Computed values

Ti₆Ir₅Ga [C2/m]
functional: r²SCAN
elastic tensor component C11: 344 GPa
elastic tensor component C12: 137 GPa
elastic tensor component C13: 159 GPa
elastic tensor component C22: 356 GPa
elastic tensor component C23: 154 GPa
elastic tensor component C33: 350 GPa

Sr₂NiRhGa₄ [Amm2]
functional: r²SCAN
elastic tensor component C44: 21.9 GPa
elastic tensor component C55: 28.8 GPa
elastic tensor component C66: 55.5 GPa

Ni₂FeSe₄ [C2/m]
functional: r²SCAN
elastic tensor component C11: 98.5 GPa
elastic tensor component C12: 43.3 GPa
elastic tensor component C13: 43.5 GPa
elastic tensor component C22: 130 GPa
elastic tensor component C23: 51.4 GPa
elastic tensor component C33: 126 GPa

CeB₄O₆(OH)₂Cl [Cc]
functional: r2SCAN+U
elastic tensor component C46: -1.7 GPa

lithium monosilicide (LiSi) [I4₁/a]
functional: r²SCAN
elastic tensor component C11: 111 GPa
elastic tensor component C12: 20.2 GPa
elastic tensor component C13: 39.0 GPa
elastic tensor component C33: 84.2 GPa
elastic tensor component C44: 50.5 GPa
elastic tensor component C66: 41.1 GPa

W3MoB4 [Imm2]
functional: r²SCAN
elastic tensor component C44: 240 GPa
elastic tensor component C55: 238 GPa
elastic tensor component C66: 267 GPa

Ca2ZrS4 [Pbam]
functional: r²SCAN
elastic tensor component C44: 39.8 GPa
elastic tensor component C55: 34.6 GPa
elastic tensor component C66: 34.3 GPa

Heusler CeCu₂In
functional: r²SCAN
elastic tensor component C11: 137 GPa
elastic tensor component C12: 50.7 GPa
elastic tensor component C44: 34.5 GPa

LaNiZn₂Ga [Imm2]
functional: r²SCAN
elastic tensor component C11: 129 GPa
elastic tensor component C12: 45.3 GPa
elastic tensor component C13: 85.3 GPa
elastic tensor component C22: 134 GPa
elastic tensor component C23: 74.8 GPa
elastic tensor component C33: 107 GPa

Gd₂Pt [Pnma]
functional: r²SCAN
elastic tensor component C11: 94.3 GPa
elastic tensor component C12: 53.3 GPa
elastic tensor component C13: 55.8 GPa
elastic tensor component C22: 97.0 GPa
elastic tensor component C23: 60.8 GPa
elastic tensor component C33: 104 GPa

C11H12O2S2 [P21]
functional: r2SCAN+rVV10
elastic tensor component C46: 1.9 GPa

KNbO(P₂O₇) [P2₁/c]
functional: r²SCAN
elastic tensor component C11: 80.5 GPa
elastic tensor component C12: 14.7 GPa
elastic tensor component C13: 16.5 GPa
elastic tensor component C22: 80.6 GPa
elastic tensor component C23: 23.7 GPa
elastic tensor component C33: 42.0 GPa

Ag₃Zn₂Ga₆ [R-3m]
functional: r²SCAN
elastic tensor component C11: 87.8 GPa
elastic tensor component C12: 67.5 GPa
elastic tensor component C13: 58.8 GPa
elastic tensor component C33: 169 GPa
elastic tensor component C44: 25.2 GPa
elastic tensor component C14: 11.1 GPa

Sc₂RhPt₉ [P4/mmm]
functional: r²SCAN
elastic tensor component C11: 318 GPa
elastic tensor component C12: 185 GPa
elastic tensor component C13: 183 GPa
elastic tensor component C33: 322 GPa
elastic tensor component C44: 109 GPa
elastic tensor component C66: 117 GPa

Zr₄InN [P2/m]
functional: r²SCAN
elastic tensor component C46: 13.2 GPa

VSb₃(PO₄)₆ [P1]
functional: r2SCAN+U
elastic tensor component C24: 8.6 GPa
elastic tensor component C25: 0.8 GPa
elastic tensor component C26: 0.4 GPa
elastic tensor component C34: 0.0 GPa
elastic tensor component C35: 1.0 GPa
elastic tensor component C36: 0.0 GPa

MnTeSe₄ [C2/m]
functional: r2SCAN+rVV10
elastic tensor component C44: 31.1 GPa
elastic tensor component C55: 10.5 GPa
elastic tensor component C66: 6.7 GPa
elastic tensor component C15: -0.3 GPa
elastic tensor component C25: -1.1 GPa
elastic tensor component C35: -10.0 GPa

Ca₂Cr₃O₈ [P-1]
functional: r2SCAN+U
elastic tensor component C44: 36.4 GPa
elastic tensor component C55: 61.6 GPa
elastic tensor component C66: 66.2 GPa
elastic tensor component C14: 1.2 GPa
elastic tensor component C15: 5.3 GPa
elastic tensor component C16: -9.1 GPa

CoNiSi [Pnma]
functional: r²SCAN
elastic tensor component C44: 108 GPa
elastic tensor component C55: 80.8 GPa
elastic tensor component C66: 113 GPa

K2NiZr2F12·6H2O [P21/c]
functional: r2SCAN+U
elastic tensor component C44: 16.6 GPa
elastic tensor component C55: 10.2 GPa
elastic tensor component C66: 7.5 GPa
elastic tensor component C15: -1.5 GPa
elastic tensor component C25: -3.5 GPa
elastic tensor component C35: -10.1 GPa

Nb₅Fe₄Si₄ [I4/m]
functional: r²SCAN
elastic tensor component C11: 303 GPa
elastic tensor component C12: 142 GPa
elastic tensor component C13: 140 GPa
elastic tensor component C33: 278 GPa
elastic tensor component C44: 117 GPa
elastic tensor component C66: 118 GPa

AlPSe [P21/m]
functional: r2SCAN+rVV10
elastic tensor component C46: -9.3 GPa

Ca₂NiVO₆ [P2₁/m]
functional: r2SCAN+U
elastic tensor component C46: -0.5 GPa

RhSbF₆ [Fm-3m]
functional: r²SCAN
elastic tensor component C11: 236 GPa
elastic tensor component C12: 22.6 GPa
elastic tensor component C44: 11.0 GPa